Calculated properties

crystal & space group & system & functional & result \\
\hline
PdGa2Br4Cl2 & I4/mmm & - & HSE06 & computed smallest direct gap 1.042 eV \\
Zn$_2$HgMg$_3$S$_6$ & Cm & - & GW (G0W0@r2SCAN) & computed smallest direct gap 3.260 eV \\
Zn$_4$O$_3$S & I-42m & -0.8% axial strain in the [110] direction & B3LYP & computed smallest direct gap 2.637 eV \\
C$_{16}$H$_{22}$N$_2$O$_4$S & P1 & P = 2 GPa & optB88-vdW & computed smallest direct gap 1.423 eV \\
Li$_4$K$_2$SbAs & Pmm2 & ε$_{biax}$ = +0.75% in the (001) plane & HSE06 & computed smallest direct gap 1.315 eV; energy relative to the unstrained cell 0.399 meV/atom; mean in-plane stress, positive in tension 0.364 GPa \\
VLaS$_4$ & I4$_1$/a & - & HSE06 & computed smallest direct gap 1.688 eV \\
BaFI & P4/nmm & lattice fixed to that of BaFBr & HSEsol & computed smallest direct gap 4.356 eV \\
GeI$_3$ & R-3 & ε$_{biax}$ = -3% in the (10-10) plane & HSE06+D3 & computed smallest direct gap 2.902 eV; energy relative to the unstrained cell 3.145 meV/atom; mean in-plane stress, positive in tension -0.367 GPa \\